Crystal & Symmetry & Method & Result \\
\hline
ErPm$_{3}$ & P6$_{3}$/mmc & GGA-PBEsol & shear modulus 18 GPa; Young's modulus 47 GPa \\
Ga$_{3}$SiCN$_{3}$ & Pm & r²SCAN+rVV10 & formation energy -0.65 eV/atom \\